Crystal; Space group; Case; Method; Remark; Result
(001) Mo2 V1 surface; C2/m; 8.7 Å slab; PBEsol+DMFT; -; "largest lasting moment of a d shell in the paramagnet 0.213 μB; largest instantaneous moment of a d shell 1.903 μB; mass enhancement of the quasiparticles 1.183"
wolframite-type GaTaO4; P2/c; -; Hartree-Fock+SOC; -; bulk modulus 253 GPa
Cr1 Se4 Te1; P2/m; -; mTASK; -; "density of states within about 0.4 eV of the Fermi level 0.269 states/eV per atom; spin polarisation near the Fermi level 33.09 %; largest spin moment on one atom 3.374 μB"
ε-InSe; -; substitutional Au on the Se site (Au_Se) (site 1 of 2), site fraction 1/16; HSE06+D3(BJ); doubtful: it includes the strain energy of another functional's geometry; substitution energy 2.62 eV
Al4 Ga1 N5; Cm; -; r2SCAN50; -; "calculated widest gap near the Fermi level 7.369 eV; calculated gap between filled and empty levels 7.369 eV"
LaCu2SnSb; Cmme; -; r2SCAN+SOC; -; density of states within about 0.4 eV of the Fermi level 0.193 states/eV per atom
(100) Ba1 Ca1 Cd1 Sb2 surface; Cmc21; 4.7 Å slab; r2SCAN+D3(BJ)-ATM; -; ionization potential 4.09 eV
Ga2 Hf5 Sb1; Fmmm; neutral native Hf interstitial (Hf_i), 32 atoms per supercell, pure elements as reference; r2SCAN+SOC; doubtful: it includes the strain energy of another functional's geometry; formation energy 4.02 eV
LaTaO4; Cmc21; (110) surface, 7.6 Å film; HSE06; -; surface energy 0.94 J/m²
(0001) hexagonal Sm2O3 surface; P-3m1; 17.3 Å slab; PBEsol; -; "density of states within about 0.2 eV of the Fermi level 2.547 states/eV per atom; spin polarisation near the Fermi level 100 %; largest spin moment on one atom 4.964 μB"
In1 Pd3 Ti2; P-3m1; -; HSE06; -; density of states within about 0.4 eV of the Fermi level 0.611 states/eV per atom
(010) Au1 Ca1 Sr2 surface; Pnma; 15.5 Å slab; r2SCAN+SOC; -; work function 2.53 eV
Ge1 Hf2 Si2 V1; Cmmm; -; HSE06; -; calculated band gap 0.00 eV
(100) Cr1 Ni3 Pt1 surface; C2/m; 12.7 Å slab; r2SCAN+rVV10; -; density of states within about 0.2 eV of the Fermi level 1.386 states/eV per atom
HfNiGe; P63mc; (10-10) surface, 10.6 Å film; r2SCAN; -; density of states within about 0.2 eV of the Fermi level 0.586 states/eV per atom
(010) Al5 Co2 Ni1 Ru2 surface; Amm2; 8.1 Å slab; HSE06; -; net magnetic moment 0.24 μB per atom